Calculated properties

monoclinic Hf₂TiN₂ (space group #12) | PET-OMat-S (machine-learned potential) | incompressibility 199 GPa
orthorhombic BaSr₂CaS₄ (space group #65) | PET-OMat-S (machine-learned potential) | incompressibility 48 GPa
orthorhombic GaAlS₃ (space group #62) | DFT-PBEsol | incompressibility 43 GPa
rock-salt KCl (space group Fm-3m) | DFT (r2SCAN) | incompressibility 19 GPa [observed: bulk modulus = 17.4 GPa (ultrasonic)]
tetragonal Ba₂Cu₃Se₂O₂ (space group #139) | DFT (r2SCAN) | incompressibility 69 GPa
tetragonal La₂Zn₃AlGe₄ (space group #115) | DFT (r2SCAN) | incompressibility 77 GPa
orthorhombic Ca₃InGa (space group #63) | DFT-PBEsol | incompressibility 31 GPa
tetragonal La₂Sc₄Ge₃O₂ (space group #139) | MACE-MPA-0 (machine-learned potential) | incompressibility 67 GPa
orthorhombic Mo₂WPt₆Cu₃ (space group #65) | PET-OMat-S (machine-learned potential) | incompressibility 208 GPa
rhombohedral TaWS₂Se₂ (space group #160) | rVV10 | incompressibility 54 GPa
orthorhombic Sn₃SiO₈ (space group #71) | rigid-ion Morse (force field) | incompressibility 226 GPa
Ru4PdSi5 (space group P4/mmm) | DFT-PBEsol | incompressibility 251 GPa
Ag2CdGeTe4 (space group I-4) | PET-OMat-S (machine-learned potential) | incompressibility 38 GPa
In2TeS (space group Pmn21) | PET-MAD-S 1.6 (machine-learned potential) (remark: doubtful: it relaxed to a cell whose proportions differ from the given one's by over 8%) | incompressibility 25 GPa
tetragonal NaLiBeGeSe₄ (space group #82) | MACE-MPA-0+D3(BJ) (machine-learned potential) | incompressibility 39 GPa
cubic La₆In₂N (space group #225) | PET-OMat-S (machine-learned potential) | incompressibility 40 GPa